First-principles data

formula  system  functional  remark  result
Sr3Ti2O7 member of the Ruddlesden-Popper homologous series  (001) film clamped to the lattice of SrRuO3, space group I4/mmm  r2SCAN+rVV10  not checked against measurements  E(strained) − E(stress-free) 7.4 meV per formula unit; average in-plane stress (tensile positive) 1.5 GPa; externally imposed biaxial lattice strain (tension taken as positive) 0.49 %
rutile TiO2 with 1 Ti replaced by Al and 1 interstitial hydrogen in a supercell of 8 formula units  lowest arrangement found, (110) film clamped to the lattice of MoO2, space group P1  DFT (LDA)  not checked against measurements  E(strained) − E(stress-free) 163.2 meV per formula unit; average in-plane stress (tensile positive) -5.1 GPa; in-plane misfit strain from the basal lattice constant (tensile positive) 6.06 %; c-parameter misfit strain imposed on the film plane (+ tensile, − compressive) -5.34 %